hafnium dioxide (HfO<sub>2</sub>) [Pca2<sub>1</sub>], F–vacancy complex (FO–VO), charge 0, spin 1/2, on the O site with 3 Hf at a mean 2.10 Å and the O site with 4 Hf at a mean 2.18 Å, about C1 symmetry, nucleus: Hf with 6 O at 2.03 to 2.23 Å, 3.35 Å from the atom with the most spin by HSE06 (remark: hardly checked against measurements for such a metal; the electron may be partly the host's own; the orbital term is left out, and may be large; the isotropic part lacks core polarization) → principal ¹⁷⁷Hf hyperfine value (smallest in size) 60.0 MHz, principal ¹⁷⁷Hf hyperfine value (middle in size) 64.5 MHz, principal ¹⁷⁷Hf hyperfine value (largest in size) 80.1 MHz